{"compound": "V20GaSi4C7 (100) surface", "space_group": "Cmm2", "method": "DFT-r2SCAN", "surface energy γ [J/m²]": 2.85}
{"compound": "atokite (Pd3Sn)", "system": "(111) face", "method": "r2SCAN+rVV10", "surface energy γ [J/m²]": 1.60}
{"compound": "V6FeAl", "space_group": "Pm-3", "method": "DFT-r2SCAN", "density [g/cc]": 6.18, "decomposition energy (negative if stable) [meV atom⁻¹]": 48, "atomization energy per atom [eV per atom]": 4.65, "DOS at the Fermi level [per eV per atom]": 0.62}
{"compound": "LaRh6GaGe3", "space_group": "P-6m2", "method": "DFT-r2SCAN", "heat of formation [eV per atom]": -0.76}
{"compound": "ordered CdTe0.5Se0.5", "space_group": "P-4m2", "system": "neutral Cd vacancy (V_Cd), in the cadmium-rich limit", "method": "r2SCAN+rVV10", "E_form [eV]": 2.93}
{"compound": "BaPdSb2 (131) surface", "space_group": "Cmcm", "method": "RPBE", "E_ads(H) from RPBE [eV]": 0.30, "E_ads(S) from RPBE [eV]": -0.751, "DFT-RPBE ΔΔE_ads(H − S) [eV]": 1.05}
{"compound": "Hf2Ni2Pd", "space_group": "P4/mbm", "method": "DFT-r2SCAN", "density [g/cc]": 12.44, "decomposition energy (negative if stable) [meV atom⁻¹]": 10, "atomization energy per atom [eV per atom]": 5.82, "DOS at the Fermi level [per eV per atom]": 0.61}
{"compound": "W2Mn3Si (0001) surface", "space_group": "P63/mmc", "method": "DFT-r2SCAN", "surface energy γ [J/m²]": 3.10}
{"compound": "Ba4Nb2O9", "space_group": "P63/m", "method": "DFT-HSE06", "heat of formation [eV per atom]": -2.98}
{"compound": "In2Mo3O12", "space_group": "Pbcn", "system": "interstitial Sc", "method": "DFT-r2SCAN", "remark": "with one In atom pushed out of its site", "volume change on inserting one Sc atom [Å^3]": 11.9}
{"compound": "AgSb", "space_group": "Pmma", "method": "r2SCAN+rVV10", "heat of formation [eV per atom]": 0.10}
{"compound": "In2SbP", "space_group": "P-4m2", "method": "DFT-HSE06", "calculated minimum vertical gap between the valence and conduction bands [eV]": 0.35, "calculated Eg^SOC [eV]": 0.16, "density [g/cc]": 5.27, "decomposition energy (negative if stable) [meV atom⁻¹]": 56}
{"compound": "W2CoB2 (112) surface", "space_group": "Immm", "method": "DFT-r2SCAN", "r2SCAN E_ads(H2, molecular) [eV]": -0.60}
{"compound": "RbPtSi", "space_group": "Cmce", "method": "DFT-r2SCAN", "heat of formation [eV per atom]": -0.57}
{"compound": "AlZr3N2 (20-21) surface", "space_group": "P63/mmc", "method": "DFT-r2SCAN", "surface energy γ [J/m²]": 1.78}
{"compound": "Sr2Pt4As2P", "space_group": "I-4m2", "method": "DFT-r2SCAN", "density [g/cc]": 10.54, "decomposition energy (negative if stable) [meV atom⁻¹]": 21, "atomization energy per atom [eV per atom]": 4.91, "DOS at the Fermi level [per eV per atom]": 0.63}
{"compound": "Ti12SnSb3 (114) surface", "space_group": "Pmmm", "method": "DFT-r2SCAN", "surface energy γ [J/m²]": 1.59}
{"compound": "Sr2Sn3O8", "space_group": "C2/m", "method": "DFT-r2SCAN", "magnetization M [μB per atom]": 0.00}
{"compound": "Y2Sc2Ga2O (001) surface", "space_group": "I4/mmm", "method": "DFT-r2SCAN", "surface energy γ [J/m²]": 0.88}
{"compound": "Sc6AuZn5", "space_group": "Cmmm", "method": "DFT-r2SCAN", "shear modulus [GPa]": 49, "Young's modulus (Y) [GPa]": 124}
{"compound": "ScIn7V8O32", "space_group": "C2/m", "system": "no spin", "method": "DFT-HSE06", "V/N [A^3/atom]": 13.6}
{"compound": "CaScIn6", "space_group": "P4/mmm", "method": "DFT-r2SCAN", "shear modulus [GPa]": 26, "Young's modulus (Y) [GPa]": 66}
{"compound": "Sr3NiV12O32", "space_group": "Cm", "method": "r2SCAN+U", "density [g/cc]": 3.71, "decomposition energy (negative if stable) [meV atom⁻¹]": 31}
{"compound": "Sr3SiO5", "space_group": "I4/mcm", "method": "DFT-r2SCAN", "heat of formation [eV per atom]": -3.22}